When orthorhombic Ni$_2$Co$_3$Ru$_5$ (space group Amm2) (Amm2 order with 30% unlike pairs) is calculated with MACE-MPA-0 (machine-learned potential), the configurational energy relative to the ordered Amm2 structure containing 60% unlike pairs is 10.72 meV/atom.